Within r2SCAN+rVV10, triclinic O5 Sb1 Y2 (P-1) is found to have a mass density of 5.82 g/cm^3, an energy above the lowest-energy combination of other phases of 53 meV per atom and a cohesive energy of 6.31 eV/atom. Within PET-MAD, harmonic, on a structure that the potential relaxed and DFT didn't, monoclinic Al3 La1 Te6 (C2/c) is found to have a frequency of the softest zone-centre optic mode with a machine-learning interatomic potential (negative when imaginary) of 33 cm^-1, an ω_max(Γ) (MLIP, no LO-TO splitting) of 366 cm^-1, a lowest phonon frequency at cell-doubling wavevectors from a machine-learning potential (negative if imaginary) of 20 cm^-1, a wavenumber of the largest imaginary mode from a machine-learned force field (written as negative, 0 if absent) of 0 cm^-1, a MLIP maximum phonon frequency of 370 cm^-1 and a ⟨ωph⟩ (ML potential) of 149 cm^-1. hexagonal B1 Fe6 Si2 (P-62m) was studied in r2SCAN, where its net spin moment equals 1.48 μB/atom. TiMo4Ga2 (Pmm2) (compare: mixture) was studied in BEEF-vdW, where its energy of formation ΔEf at the BEEF-vdW level equals -0.221 eV/atom, its standard deviation σ_BEEF of the formation energy E_f equals 0.071 eV/atom, its spread in the energy relative to the mixture of competing phases equals 3 meV per atom and its ensemble fraction with E < E(competing-phase mixture) equals 5 %.